| Compound | Symmetry | Functional | Remark | net magnetization [μB per atom] |
|---|---|---|---|---|
| GaHf<sub>2</sub>TaO<sub>8</sub> | I-42m | r2SCAN | - | 0.0 |
| InSI | Pbca | HSE06 | - | 0.0 |
| YCrO<sub>4</sub>F | C2/m | r2SCAN | - | 0.0 |
| Nd<sub>3</sub>AlSe<sub>6</sub> | Cmc2<sub>1</sub> | HSEsol | 4f moments left out | 0.0 |
| Li6MgCl8 | P-42m | r2SCAN | - | 0.0 |
| Ca<sub>6</sub>HfS<sub>8</sub> | Fm-3m | HSE06 | - | 0.0 |
| bismuth scandium oxide (BiScO<sub>3</sub>) | R-3 | r2SCAN | - | 0.0 |
| SrThAsP | F-43m | r²SCAN+rVV10 | - | 0.0 |
| Fe2CoNi | Fm-3m | r2SCAN | - | 2.2 |
| Na<sub>3</sub>In<sub>2</sub>Hf<sub>4</sub>N<sub>8</sub>F | P-3m1 | HSE06 | - | 0.0 |
| NaAgSb<sub>2</sub> | P2<sub>1</sub>2<sub>1</sub>2<sub>1</sub> | HSE06 | - | 0.0 |
| tetragonal LaMn2Sn2Sr | P4mm | r2SCAN | - | 0.0 |
| orthorhombic strontium zirconium trioxide | Pnma | r2SCAN | - | 0.0 |
| HgGaSi<sub>5</sub>As<sub>3</sub> | P1 | r²SCAN+rVV10 | - | 0.0 |
| calcium perrhenate (CaRe<sub>2</sub>O<sub>8</sub>) | P-3 | r2SCAN | - | 0.0 |
| In2SnS4 | Fd-3m | r2SCAN | - | 0.0 |